reaction Co(acac)2* + H* → Co(acac)* + Hacac* on Co/Si-terminated CoSi(100), Hacac: acetylacetone (enol), acac: acetylacetonate by RPBE//rev-vdW-DF2 (remark: DFT didn't follow the whole path) → activation barrier from the separately adsorbed reactants 1.23 eV
calcium and zirconium co-doped AlN, hexagonal BN-like polymorph with planarity enforced, 8.33% and 8.33% of cation sites respectively, fully relaxed Al40Ca4Zr4N48 supercell, one special quasi-random structure by DFT-r2SCAN (remark: the same calculation in HSE06 missed its lab check) → calculated band gap (counting any defect levels) 2.13 eV
gas-phase dissociative electron attachment e⁻ + Ru(C4H6)(CO)3 → Ru(CO)3⁻ + 1,3-C4H6, ligand: butadiene by r2SCAN-D4//ωB97X-D3(BJ) (remark: not checked against measurements) → thermochemical threshold energy at 0 K 0.75 eV
BHBr* → BBr* + H* on W(110) by harmonic transition-state theory on r2SCAN+rVV10//rev-vdW-DF2 (remark: the same calculation in rev-vdW-DF2 missed its lab check on barriers) → log10 of the forward rate constant in s⁻¹ (200 °C) 10.5, log10 of the forward rate constant in s⁻¹ (300 °C) 10.9, log10 of the forward rate constant in s⁻¹ (400 °C) 11.2, log10 of the backward rate constant in s⁻¹ (300 °C, per site at unit coverages) 9.0
M-phase (P21/c) HfO2 (-101) film with 8 layers of metal ions and vacuum on both sides, after adsorption of 2 H2O per 35 Å² on each of the two surfaces by one-shot HSE06 on r2SCAN+rVV10 orbitals and geometries (remark: this method missed its lab check; sensitive to the arrangement of H; the k-mesh can miss a band edge) → ionisation energy (from the bulk band edge, mean of both faces) 7.29 eV
(100) face of β-ZrF4, reaction Zr(OCH3)* + F* + CH3OH(g) → Zr(OCH3)2* + HF(g) at a top Zr atom (originally bonded to 6 F), 1.54 nm² surface cell by rev-vdW-DF2//r2SCAN+rVV10 (remark: not checked against measurements; a state may be metastable) → reaction energy of the ligand's uptake 0.26 eV
a-InGaZnO4 (cooling rate 270 K/ps), O atom (bonded to 2 In and 1 Ga; to 3 In and 1 Ga without the defect; 3.45 Å from the defect) at interstitial H (charge -1; as a hydroxyl; nearest metals Zn at 2.4 Å, Ga at 2.4 Å, Ga at 2.8 Å, Ga at 3.4 Å and Ga at 3.6 Å) by DFT-r2SCAN (remark: not checked against measurements; a learned potential made the glass; metals trap two of the electrons, and in HSE06 such forms are almost never as stable as charge +1; includes a lasting rearrangement of the glass; without the cell's charged background, about 0.2 eV higher per unit of positive charge; with the core hole its sign may differ) → initial-state O 1s binding-energy shift (relative to its element's mean in the defect-free film) -0.58 eV, initial-state O 1s binding-energy shift (relative to the same atom without the defect) -0.89 eV
Si3N4(0001) (β phase, NH2: 6.0 nm⁻², NH: 6.0 nm⁻²), C atom (in C13H17HfO; bonded to 3 H and C; one of 2 alike) of the adsorbed product of the step N-H* + Hf(MeCp)2Me(OMe) → N-Hf(MeCp)2(OMe)* + CH4, adsorbate coverage of 0.67 per nm² by HSE06 ΔSCF on r2SCAN+rVV10 geometries (remark: not checked against measurements; the product may have lower forms) → core-level C 1s binding-energy shift (relative to C bonded to 3 H and C in gaseous Hf(MeCp)2Me(OMe)) -0.70 eV
an adlayer of atomic F on Si-terminated TiSi(210) (axes b < c < a), 0.97 nm² cell by rev-vdW-DF2 (remark: not checked against measurements; the surface itself rearranges; lies above a mixture of thinner and denser layers in rev-vdW-DF2) → mean formation energy per adsorbate (14.4 per nm², against F2(g)) -3.72 eV
CCHCHCCHO* → CHCCHCHC* + O* on Rh(211) by harmonic transition-state theory on optB88-vdW//rev-vdW-DF2 (remark: the same calculation in rev-vdW-DF2 missed its lab check on barriers) → log10 of the forward rate constant in s⁻¹ (200 °C) 3.6, log10 of the forward rate constant in s⁻¹ (300 °C) 5.2, log10 of the forward rate constant in s⁻¹ (400 °C) 6.4, log10 of the backward rate constant in s⁻¹ (300 °C, per site at unit coverages) 2.6
a (110) superlattice of rutile TiO2 and GeO2, 2 and 2 cation planes in turn, stress-free, space group Pmma, the ideal rutile cell's axes a ≤ b by DFT-PBEsol (remark: the same calculation in PBEsol on the r2SCAN+rVV10 structure missed its lab check) → optical permittivity along a 5.71, optical permittivity along b 5.71, optical permittivity along c 6.81
Si(100)-(2×1) with two H per dimer, one on each dimer atom, reaction B2H6 → B2H5* + H* (opening one of the surface's Si-Si bonds), 1.18 nm² supercell by optB88-vdW//r2SCAN+rVV10 (remark: not checked against measurements) → reaction energy (from the separated reactants to the adsorbed products) 0.53 eV